First-principles data

Q: What does rev-vdW-DF2 give for NCCN on Ir(211)?
A: The nearest-neighbour N_ads–Ir_surf distance is 2.03 angstrom, the nearest-neighbour C_ads–Ir_surf distance is 2.12 angstrom, the longest nitrogen-carbon bond length in the adsorbate is 1.44 angstrom and the C–C bond distance in the adsorbate is 1.42 angstrom.